Simulation summary

Compound	Symmetry	Case	Method	Remark	Substitution energy [eV]
HgS	P3221	Sb substituting for S, 1 in 12	DFT-r2SCAN	doubtful: it includes the strain energy of another functional's geometry	1.4
Mg2Pt	Fm-3m	cadmium dopant on a magnesium site (CdMg), 1 of 16 replaced	PET-OMAD-S (machine-learned potential)	-	0.5
ordered Si0.5Ge0.25Sn0.25	P3m1	boron dopant on a silicon site (BSi) (next to 1 Si and 3 Sn), 1 of 18 replaced	PET-OMat-S (machine-learned potential)	-	0.5
ordered Sc0.25In0.75N	P-43m	arsenic dopant on a nitrogen site (AsN), 1 of 16 replaced	SevenNet-0 (machine-learned potential)	-	1.5
C15b Laves phase SnCu4Mg	-	gallium dopant on a magnesium site (GaMg), 1 of 4 replaced	MACE-MPA-0 (machine-learned potential)	-	0.8
defect chalcopyrite Ga2ZnTe4	-	cadmium dopant on a gallium site (CdGa) (site 1 of 2), 1 of 10 replaced	rev-vdW-DF2	doubtful: it includes the strain energy of another functional's geometry	0.6
sinoite (Si2N2O)	-	aluminum dopant on a silicon site (AlSi), 1 of 12 replaced	DFT-r2SCAN	doubtful: it includes the strain energy of another functional's geometry	1.8
ordered Ga0.125Al0.875N	Cmmm	cadmium dopant on an aluminum site (CdAl) (site 1 of 4), 1 of 14 replaced	PET-OMat-S (machine-learned potential)	-	6.3
TiW2	P-3m1	Zr substituting for Ti, 1 in 9	PET-OMAD-S (machine-learned potential)	-	0.7
ZnAgPt2	P4/mmm	gold dopant on a silver site (AuAg), 1 of 8 replaced	optB86b-vdW	doubtful: it includes the strain energy of another functional's geometry	0.0
Zn3P2	Ia-3	sulfur dopant on a phosphorus site (SP) (site 1 of 2), 1 of 16 replaced	PBEsol+D3	doubtful: it includes the strain energy of another functional's geometry	-0.5
ZrSc2As2S2	Pmmm	nitrogen dopant on a sulfur site (NS) (next to 2 Sc and 2 Zr), 1 of 8 replaced	DFT (LDA)	doubtful: it includes the strain energy of another functional's geometry	1.7
β-InSe	P63/mmc	arsenic dopant on a selenium site (AsSe), 1 of 16 replaced	PBE+D3(BJ)	-	1.6
Al2Ga2SiO8	Cm	germanium dopant on an aluminum site (GeAl) (6-fold site), 1 of 4 replaced	MACE-MPA-0 (machine-learned potential)	-	4.4
MgZnO2	P-6m2	Cl substituting for O (next to 3 Mg and 2 Zn), 1 in 16	SevenNet-0+D3(BJ) (machine-learned potential)	-	3.6
Si3As4	P31c	gallium dopant on a silicon site (GaSi) (site 2 of 2), 1 of 12 replaced	MACE-MPA-0 (machine-learned potential)	-	-0.4
ordered W0.75Mo0.25S0.25Se1.75	P3m1	bismuth dopant on a tungsten site (BiW) (site 3 of 3), 1 of 9 replaced	DFT (LDA)	doubtful: it includes the strain energy of another functional's geometry	5.1
Mg6As2BiSb	Fmm2	germanium dopant on an arsenic site (GeAs), 1 of 10 replaced	PET-OMat-S+D3(BJ) (machine-learned potential)	-	1.1
PdSe2	Pa-3	Au substituting for Pd, 1 in 8	MACE-MPA-0 (machine-learned potential)	-	0.9
Zr2NbC2N	P-3m1	Mo substituting for Nb, 1 in 4	r²SCAN+SOC	-	1.4
MoSSe	P-6m2	tantalum dopant on a molybdenum site (TaMo) (next to 6 Se), 1 of 8 replaced	rev-vdW-DF2	-	-0.1
Cu2InAlO4	P-3m1	Zn substituting for Al, 1 in 4	DFT-PBE	-	3.8
SnZnCu2S4	I-42m	bismuth dopant on a tin site (BiSn), 1 of 4 replaced	MS2	doubtful: it includes the strain energy of another functional's geometry	1.3
Ti3HfCN	Amm2	zirconium dopant on a hafnium site (ZrHf), 1 of 4 replaced	PET-OMat-S (machine-learned potential)	-	0.1
CoSi2	R-3m	iron dopant on a cobalt site (FeCo), -2.25% biaxial strain in the (111) plane, 1/8 doping	DFT (LDA)	doubtful: it includes the strain energy of another functional's geometry	0.6
ordered Sc0.5In0.5N	R-3m	germanium dopant on an indium site (GeIn), -2% (0001) biaxial strain ({111} of the parent cubic lattice), 1 out of 7 replaced	DFT-PBEsol	-	1.0
TiSnBa2O6	Fm-3m	tantalum dopant on a tin site (TaSn), 1 of 4 replaced	DFT-PBEsol	doubtful: it includes the strain energy of another functional's geometry	-4.2
zinc-blende HgTe	-	antimony dopant on a tellurium site (SbTe), 1 of 16 replaced	DFT-PBEsol	-	0.7
simple cubic Ge	Pm-3m	substitutional tin (SnGe), 1 of 32 replaced	LAK	doubtful: it includes the strain energy of another functional's geometry	0.5
chalcopyrite-type SnZnSb2	-	sulfur dopant on an antimony site (SSb), 1 of 16 replaced	DFT-r2SCAN	doubtful	-0.2
WNbS3Se	P3m1	tantalum dopant on a tungsten site (TaW), 1 of 4 replaced	SevenNet-l3i5 (machine-learned potential)	doubtful: it includes the strain energy of another functional's geometry	-0.7
TaRu2Al	P4/mmm	Ir substituting for Ru, 1 in 16	PET-MAD-S 1.6 (machine-learned potential)	-	-0.3